Simulation summary

Ga₂Co₄Mn₂C, (101) thin film, about 8 Å thick (on the ordered crystal's own axes), with Rh for the outermost Co by GGA-PBEsol → ⟨dNN⟩ 2.060 Å, separation of the outermost nuclei along the surface normal 7.364 Å, nearest-neighbour separation between a substitutional atom and the host film 2.020 Å
LaYbO3 (space group Pnma), (100) surface, 12.0 Å film by r²SCAN → ⟨dNN⟩ 2.219 Å, geometric slab thickness excluding atomic radii 10.58 Å, shortest interatomic distance 2.112 Å
Ni₅Si (101̄0) (space group P6̄2m), 14.7 Å film by r²SCAN → ⟨dNN⟩ 2.402 Å, geometric slab thickness excluding atomic radii 13.32 Å, shortest interatomic distance 2.352 Å
Sr2OPo (space group P4/nmm), (001) surface, 9.5 Å film by HSE → ⟨dNN⟩ 2.640 Å, geometric slab thickness excluding atomic radii 6.155 Å, shortest interatomic distance 2.304 Å
InPd₂Ti₂ (100) (space group P4/mbm), 11.0 Å film by r²SCAN → ⟨dNN⟩ 2.649 Å, geometric slab thickness excluding atomic radii 9.268 Å, shortest interatomic distance 2.537 Å
CoPt2 (space group I41/amd), (001) surface, 17.2 Å film by r²SCAN → ⟨dNN⟩ 2.673 Å, geometric slab thickness excluding atomic radii 15.43 Å, shortest interatomic distance 2.634 Å
Ir₂Mg₂Sr, (100) thin film, about 11 Å thick (on the ordered crystal's own axes), with Co for the outermost Ir by GGA-PBEsol → ⟨dNN⟩ 2.610 Å, separation of the outermost nuclei along the surface normal 8.583 Å, nearest-neighbour separation between a substitutional atom and the host film 2.625 Å
ZnIr₃ (100) (space group I4/mmm), 5.7 Å film by r²SCAN → ⟨dNN⟩ 2.632 Å, geometric slab thickness excluding atomic radii 4.061 Å, shortest interatomic distance 2.597 Å
V₂O₅ (space group C2/m), nanosheet, 2 layers by HSE06+D3 → ⟨dNN⟩ 1.678 Å, separation of the outermost nuclei along the surface normal 8.764 Å, mean interlayer distance 4.599 Å
Ag₆Y₂Ca (101̄0) (space group P6/mmm), 21.0 Å film by r²SCAN → ⟨dNN⟩ 2.879 Å, geometric slab thickness excluding atomic radii 19.11 Å, shortest interatomic distance 2.711 Å
GaIn₄As₅ (100) (space group I4̄m2), 6.4 Å film by HSE → ⟨dNN⟩ 2.584 Å, geometric slab thickness excluding atomic radii 4.809 Å, shortest interatomic distance 2.463 Å
AlMn₃Cr₂ (110) (space group P4/mmm), 7.9 Å film by GGA-PBEsol (remark: doubtful) → ⟨dNN⟩ 2.362 Å, geometric slab thickness excluding atomic radii 6.552 Å, shortest interatomic distance 2.288 Å
TiNaCs₂F₆ (110) (space group Fm3̄m), 12.3 Å film by r²SCAN → ⟨dNN⟩ 2.209 Å, geometric slab thickness excluding atomic radii 11.91 Å, shortest interatomic distance 1.903 Å
Ti4Fe (space group I4/m), (100) surface, 7.1 Å film by r²SCAN → ⟨dNN⟩ 2.466 Å, geometric slab thickness excluding atomic radii 6.217 Å, shortest interatomic distance 2.388 Å
Mo₂Ti₂NbS₁₀ (space group Cm), nanosheet, 1 layer by r2SCAN+D3(BJ) → ⟨dNN⟩ 2.420 Å, separation of the outermost nuclei along the surface normal 3.146 Å, lattice constant a 3.252 Å, lattice parameter b 28.52 Å
Mg2Zn3Ga4 (space group Fmmm), (110) surface, 8.8 Å film by r²SCAN → ⟨dNN⟩ 2.669 Å, shortest interatomic distance 2.439 Å
GaIn₃Se₄ (space group Cm), nanosheet, 2 layers by r2SCAN+D3(BJ) → ⟨dNN⟩ 2.570 Å, separation of the outermost nuclei along the surface normal 13.69 Å, mean interlayer distance 8.387 Å
Cu₂V₃ (001) (space group I4/mmm), 13.7 Å film by r²SCAN → ⟨dNN⟩ 2.532 Å, geometric slab thickness excluding atomic radii 12.56 Å, shortest interatomic distance 2.481 Å
IrRuBaGe₂ (100) (space group I4̄m2), 8.5 Å film by r²SCAN → ⟨dNN⟩ 2.562 Å, geometric slab thickness excluding atomic radii 6.849 Å, shortest interatomic distance 2.320 Å
AlPdZr₂ (110) (space group P4/mmm), 4.2 Å film by r²SCAN → ⟨dNN⟩ 2.767 Å, geometric slab thickness excluding atomic radii 2.252 Å, shortest interatomic distance 2.758 Å
Sc₂MgB₆ (101̄0) (space group P6/mmm), 14.0 Å film by r²SCAN → ⟨dNN⟩ 1.980 Å, geometric slab thickness excluding atomic radii 12.66 Å, shortest interatomic distance 1.595 Å
Al₂Ni₃PdHf₂ (112̄0) (space group P3m1), 4.1 Å film by r²SCAN → ⟨dNN⟩ 2.450 Å, geometric slab thickness excluding atomic radii 2.381 Å, shortest interatomic distance 2.399 Å
FeF₂ (001) (space group Pbcn), 9.8 Å film by GGA-PBEsol (remark: not the ground state) → ⟨dNN⟩ 1.992 Å, geometric slab thickness excluding atomic radii 8.624 Å, shortest interatomic distance 1.933 Å
Sc2Ni3Si (space group P63/mmc), (10-10) surface, 4.3 Å film by r²SCAN → ⟨dNN⟩ 2.479 Å, geometric slab thickness excluding atomic radii 3.102 Å, shortest interatomic distance 2.352 Å
Ta2WMn (space group Fm-3m), (110) surface, 6.6 Å film by GGA-PBEsol → ⟨dNN⟩ 2.666 Å, geometric slab thickness excluding atomic radii 4.384 Å, shortest interatomic distance 2.629 Å
VNiGa2 (space group P4/mmm), (110) surface, 3.8 Å film by r²SCAN → ⟨dNN⟩ 2.443 Å, geometric slab thickness excluding atomic radii 2.103 Å, shortest interatomic distance 2.438 Å
MgSnSi2O6 (space group R3), sheet, 1 layer by HSE06+D3 → ⟨dNN⟩ 1.823 Å, separation of the outermost nuclei along the surface normal 3.583 Å, lattice constant a 4.744 Å
Sn₂GaZr₅ (101) (space group I4/mcm), 12.2 Å film by r²SCAN → ⟨dNN⟩ 2.855 Å, geometric slab thickness excluding atomic radii 11.07 Å, shortest interatomic distance 2.734 Å
Bi2Te3-type In₂Te₃, nanosheet, 3 layers by r2SCAN+D3(BJ) → ⟨dNN⟩ 2.928 Å, separation of the outermost nuclei along the surface normal 26.41 Å, mean interlayer distance 9.754 Å
CoPSe (space group Pbca), (001) surface, 16.6 Å film by r²SCAN → ⟨dNN⟩ 2.227 Å, geometric slab thickness excluding atomic radii 15.05 Å, shortest interatomic distance 2.120 Å
V₄C₃ (101̄1) (space group R3̄m), 5.0 Å film by r²SCAN → ⟨dNN⟩ 1.925 Å, geometric slab thickness excluding atomic radii 4.731 Å, shortest interatomic distance 1.867 Å
AgSO₄ (100) (space group I4̄), 8.8 Å film by r²SCAN → ⟨dNN⟩ 1.598 Å, geometric slab thickness excluding atomic radii 7.526 Å, shortest interatomic distance 1.468 Å